Computed values

[B3LYP-D4/C-PCM] transition state in the aqueous oxidation of the Si-H bond of SiH(SiH3)2-H (a cluster model of silicon) by H2SO5, 3 further explicit waters, etchant at 1 mol/L, its parts already together, one-step oxidation; at this point: Si-O forms, H-O forms, Si-H breaks, O-O breaks and H transfer: r(Si–H_leaving) = 1.586 Å, imag. freq. (abs. value) = 774 1/cm, internuclear distance of the nascent Si–O bond = 2.945 Å, bond angle between the attacking and departing groups = 6 °
[B3LYP-D4/C-PCM] third transition state in the aqueous cleavage of the Si-H bond of Si(OSiH3)3-H (a cluster model of silicon's native oxide) by HF2⁻, 3 further explicit waters, etchant at 1 mol/L, associative path; at this point: Si-H breaks and H transfer: r(Si–H_leaving) = 1.741 Å, imag. freq. (abs. value) = 572 1/cm
[B3LYP-D4/C-PCM] Si(SiH3)2F-H (solvent: water), bond at the dash intact, prior to any attack: r(Si–H_leaving) = 1.486 Å
[ωB97X-D3(BJ)] TS of the protolysis SiH3N(CH3)2(g) + HI(g) → SiH2IN(CH3)2(g) + H2(g), on the S = 0 spin surface: r_Si–H (breaking bond) = 1.78 Å, breaking-bond Si-H MBO = 0.33, r_H–I (breaking bond) = 2.18 Å, breaking-bond H-I MBO = 0.22, distance between the Si and I atoms of the bond being made = 2.96 Å, Mayer bond order (MBO) of the Si–I bond being formed = 0.52
[B3LYP-D4/C-PCM] the second transition state in the aqueous cleavage of the Si-H bond of Si(SiH3)2F-H (a cluster model of silicon) by water, 3 further explicit waters, in pure water, associative path; at this point: Si-H breaks and H transfer: r(Si–H_leaving) = 1.829 Å, imag. freq. (abs. value) = 919 1/cm
[B3LYP-D4/C-PCM] second transition state in the aqueous oxidation of the Si-H bond of Si(OSiH3)2(SiH3)-H (a cluster model of silicon's native oxide) by HO2⁻, 3 further explicit waters, etchant at 1 mol/L, multistep oxidation; at this point: H-O forms, Si-H breaks, O-O breaks and H transfer: r(Si–H_leaving) = 1.629 Å, imag. freq. (abs. value) = 620 1/cm
[B3LYP-D4/C-PCM] intermediate in the aqueous cleavage of the Si-H bond of Si(SiH3)(PH2)(OH)-H (a cluster model of silicon with phosphorus) by water, 3 further explicit waters, in pure water, associative path; at this point: adduct: r(Si–H_leaving) = 1.494 Å
[PBE0-D3(BJ)] gaseous SiH3(GeH3): coordination bond length Si-H, central atom to ligand = 1.486 Å, coordination bond length Si-Ge, central atom to ligand = 2.370 Å, IAO charge on the central Si = 0.33 e, atoms-in-molecules (AIM) charge of the central Si atom = 2.16 e
[B3LYP-D4/C-PCM] second transition state in the aqueous oxidation of the Si-H bond of Si(SiH3)(OH)2-H (a cluster model of silicon) by peracetic acid, 3 further explicit waters, etchant at 1 mol/L, multistep oxidation; at this point: H transfer: r(Si–H_leaving) = 1.485 Å, imag. freq. (abs. value) = 487 1/cm
[B3LYP-D4/C-PCM] first transition state in the aqueous oxidation of the Si-H bond of Si(OH)3-H by H2O2, 3 further explicit waters, etchant at 1 mol/L, multistep oxidation; at this point: Si-O forms and H transfer: r(Si–H_leaving) = 1.486 Å, imag. freq. (abs. value) = 467 1/cm, internuclear distance of the nascent Si–O bond = 1.940 Å, bond angle between the attacking and departing groups = 78 °
[ωB97X-D3(BJ)] gaseous SiH2Ph⁺, singlet, cation of: dihydrido(phenyl)silicon: central atom–ligand distance d(Si–H) = 1.472 Å, central atom–ligand distance d(Si–C) = 1.766 Å, angle C-Si-H = 121 °, bond angle ∠(H–Si–H) = 118 °
[B3LYP-D4/C-PCM] first transition state in the aqueous oxidation of the Si-H bond of SiHF2-H by peracetic acid, 3 further explicit waters, etchant at 1 mol/L, multistep oxidation; at this point: Si-O forms and H transfer: r(Si–H_leaving) = 1.473 Å, imag. freq. (abs. value) = 349 1/cm, internuclear distance of the nascent Si–O bond = 2.046 Å, bond angle between the attacking and departing groups = 79 °
[B3LYP-D4/C-PCM] the first intermediate in the aqueous oxidation of the Si-H bond of Si(GeH3)2(OH)-H (a cluster model of SiGe) by peracetic acid, 3 further explicit waters, etchant at 1 mol/L, multistep oxidation; at this point: adduct: r(Si–H_leaving) = 1.486 Å
[ωB97X-D3(BJ)] gaseous SiH2I, name: iodosilyl radical: central atom–ligand distance d(Si–H) = 1.484 Å, r(Si-I) = 2.412 Å, bond angle ∠(H–Si–H) = 111 °, angle H-Si-I = 109 °
[B3LYP-D4/C-PCM] intermediate in the aqueous cleavage of the Si-H bond of Si(SiH3)F2-H (a cluster model of silicon) by OH⁻, 3 further explicit waters, etchant at 1 mol/L, associative path; at this point: adduct: r(Si–H_leaving) = 1.486 Å, d(Si–O) of the new bond = 1.701 Å, angle between the newly bound group and the leaving group at the reaction center = 118 °
[ωB97X-D3(BJ)] the transition state of the gas-phase reaction MoH2Cp2 + SiF(OSiH3)3 → MoHCp2F + SiH(OSiH3)3, singlet path; second reactant: a molecular model of a fluoride; surface modeled: silica: distance between the Si and H atoms of the bond being made = 1.51 Å, Mayer bond order (MBO) of the Si–H bond being formed = 0.77
[ωB97X-V] reactant complex of the gas-phase oxidative addition Ru(cymene) + SiH2Cl2 → RuH(SiHCl2)(cymene), triplet; cymene: p-cymene: r(Si–H) of the scissile bond = 1.47 Å, Mayer bond order of the Si–H bond broken in the reaction = 0.94, distance between the Ru and Si atoms that become bonded in the reaction = 5.22 Å, MBO of the Ru–Si bond that forms in the reaction = 0.00, distance between the Ru and H atoms that become bonded in the reaction = 4.38 Å, MBO of the Ru–H bond that forms in the reaction = 0.00
[B3LYP-D4/C-PCM] the first transition state in the aqueous cleavage of the Si-H bond of Si(SiH3)(CH3)(OH)-H (a cluster model of silicon with carbon) by HF2⁻, 3 further explicit waters, etchant at 1 mol/L, associative path; at this point: Si-F forms and 2 H transfers: r(Si–H_leaving) = 1.478 Å, imag. freq. (abs. value) = 65 1/cm, internuclear distance of the nascent Si–F bond = 2.371 Å, bond angle between the attacking and departing groups = 77 °
[B3LYP-D4/C-PCM] transition state in the aqueous oxidation of the Si-H bond of SiH(SiH3)2-H (a cluster model of silicon) by Cl2, 3 further explicit waters, etchant at 1 mol/L, one-step oxidation; at this point: Si-O forms, H-Cl forms, Si-H breaks, Cl-Cl breaks and 2 H transfers: r(Si–H_leaving) = 1.544 Å, imag. freq. (abs. value) = 61 1/cm, internuclear distance of the nascent Si–O bond = 2.821 Å, bond angle between the attacking and departing groups = 173 °
[B3LYP-D4/C-PCM] second transition state in the aqueous cleavage of the Si-H bond of SiH3-H by F⁻, 3 further explicit waters, etchant at 1 mol/L, associative path; at this point: Si-H breaks and H transfer: r(Si–H_leaving) = 1.996 Å, imag. freq. (abs. value) = 619 1/cm
[B3LYP-D4/C-PCM] intermediate in the aqueous oxidation of the Si-H bond of Si(SiH3)3-H (a cluster model of silicon) by H2O2 with NH3, 3 further explicit waters, etchant at 1 mol/L, its parts already together, multistep oxidation; at this point: adduct: r(Si–H_leaving) = 1.575 Å, d(Si–O) of the new bond = 2.025 Å, angle between the newly bound group and the leaving group at the reaction center = 176 °
[ωB97X-D3(BJ)] TS of the protolysis SiHCl3(g) + HN(CH3)2(g) → SiCl3N(CH3)2(g) + H2(g), on the S = 0 spin surface: r_Si–H (breaking bond) = 1.82 Å, breaking-bond Si-H MBO = 0.49, r_H–N (breaking bond) = 1.30 Å, breaking-bond H-N MBO = 0.36, distance between the Si and N atoms of the bond being made = 1.83 Å, Mayer bond order (MBO) of the Si–N bond being formed = 0.85
[B3LYP-D4/C-PCM] second transition state in the aqueous cleavage of the Si-H bond of Si(GeH3)3-H (a cluster model of SiGe) by F⁻, 3 further explicit waters, etchant at 1 mol/L, associative path; at this point: Si-H breaks and H transfer: r(Si–H_leaving) = 2.104 Å, imag. freq. (abs. value) = 265 1/cm
[B3LYP-D4/C-PCM] first transition state in the aqueous cleavage of the Si-H bond of Si(OSiH3)3-H (a cluster model of silicon's native oxide) by water (helped by ethylenediamine), 3 further explicit waters, etchant at 1 mol/L, associative path; at this point: Si-O forms and H transfer: r(Si–H_leaving) = 1.477 Å, imag. freq. (abs. value) = 663 1/cm, internuclear distance of the nascent Si–O bond = 1.959 Å, bond angle between the attacking and departing groups = 83 °
[ωB97X-D3(BJ)] gaseous SiH2(OSiH3)⁻, singlet, anion of: dihydrido(siloxo)silicon: central atom–ligand distance d(Si–H) = 1.550 Å, central atom–ligand distance d(Si–O) = 1.775 Å, H-Si-H angle (at the central atom) = 92 degrees, smallest H-Si-O angle (at the central atom) = 97 degrees, largest H-Si-O angle (at the central atom) = 98 degrees
[B3LYP-D4/C-PCM] second transition state in the aqueous oxidation of the Si-H bond of Si(GeH3)2(OH)-H (a cluster model of SiGe) by H2O2, 3 further explicit waters, etchant at 1 mol/L, multistep oxidation; at this point: H-O forms, Si-H breaks, O-O breaks and H transfer: r(Si–H_leaving) = 1.549 Å, imag. freq. (abs. value) = 538 1/cm
[B3LYP-D4/C-PCM] intermediate in the aqueous cleavage of the Si-H bond of SiH3-H by HF, 3 further explicit waters, etchant at 1 mol/L, associative path; at this point: adduct: r(Si–H_leaving) = 1.569 Å, d(Si–F) of the new bond = 1.930 Å, angle between the newly bound group and the leaving group at the reaction center = 176 °
[PBE0-D3(BJ)] gaseous SiH3(OH): coordination bond length Si-H, central atom to ligand = 1.479 Å, coordination bond length Si-O, central atom to ligand = 1.649 Å, IAO charge on the central Si = 0.92 e, atoms-in-molecules (AIM) charge of the central Si atom = 2.87 e
[B3LYP-D4/C-PCM] second transition state in the aqueous cleavage of the Si-H bond of Si(OH)2F-H by HF2⁻, 3 further explicit waters, etchant at 1 mol/L, associative path; at this point: Si-H breaks and H transfer: r(Si–H_leaving) = 1.751 Å, imag. freq. (abs. value) = 517 1/cm
[ωB97X-D3(BJ)] gaseous SiH3(OEt)⁺, doublet, cation of: ethoxysilane: central atom–ligand distance d(Si–H) = 1.470 Å, r(Si-O) = 1.774 Å, bond angle ∠(H–Si–H) = 116 °, smallest angle subtended at silicon by its hydrogen and oxygen neighbours = 101 °, largest H–Si–O bond angle = 105 °
[ωB97X-D3(BJ)] gaseous SiH2(py)⁻, doublet, anion of: dihydrido(pyridine)silicon: central atom–ligand distance d(Si–H) = 1.540 Å, r(Si-N) = 1.867 Å, bond angle ∠(H–Si–H) = 94 °, angle H-Si-N = 96 °
[B3LYP-D4/C-PCM] transition state in the aqueous cleavage of the Si-H bond of Si(SiH3)(SnH3)(OH)-H (a cluster model of SiGeSn) by water, 3 further explicit waters, in pure water, direct path with no adduct; at this point: Si-O forms, Si-H breaks and 3 H transfers: r(Si–H_leaving) = 1.713 Å, imag. freq. (abs. value) = 652 1/cm, internuclear distance of the nascent Si–O bond = 1.702 Å, bond angle between the attacking and departing groups = 85 °